First-principles data

We ran r2SCAN+D3(BJ) on Hf2TaSe3Te3 (P3m1) (-4.5% biaxial strain in the (0001) plane) (remark: doubtful) and found that its DOS within ~0.2 eV of EF is 0.411 states/eV per atom.
When YPdHgGe2 (I-4m2) (on the lattice of YPdZnGe2) is calculated with PBEsol, the DOS within ~0.2 eV of EF is 0.206 states/eV per atom.
When MoNiGe2 (molybdenum nickel germanide) (No. 99) (at the lattice parameters of MoNiCu2) is calculated with HSE06 (remark: doubtful: the average over energy may be far from the value at the Fermi level itself, and can even change the other way), the DOS within ~0.2 eV of EF is 0.386 states/eV per atom.
When VPt2 intermetallic (No. 63) is calculated with r2SCAN+SOC, the DOS within ~0.2 eV of EF is 0.911 states/eV per atom.
We ran LAK on ZrTaW2Ge2 (zirconium tantalum tungsten germanide) (No. 99) (at the lattice parameters of ZrTaV2Ge2) and found that its DOS within ~0.2 eV of EF is 0.468 states/eV per atom.
We ran SCAN+rVV10 on Ca2PdGe (calcium palladium germanide) (No. 38) and found that its DOS within ~0.2 eV of EF is 0.568 states/eV per atom and its avg. Fermi velocity vF is 4.171 10⁵ m/s.
We ran optB88-vdW on Ca2AgGa intermetallic (No. 123) and found that its DOS within ~0.2 eV of EF is 0.666 states/eV per atom.
When SrPt5 intermetallic (No. 191) (-2.4% (10-10) biaxial strain) is calculated with LDA, the DOS within ~0.2 eV of EF is 0.597 states/eV per atom.